First-principles data

Task: estimate the HSE06 result for an O vacancy with added H and F near the interface of nitrided SiO2 on the polar faces of 4H-SiC (0.9 Å into the amorphous SiO2 from interface 1, the Si face, (0001), of 4H-SiC against nitrided SiO2) (remark: one site in one model; this method missed its lab check).
Answer: isotropic C-13 hyperfine coupling of the atom with the most spin (charge state +1) 92.0 MHz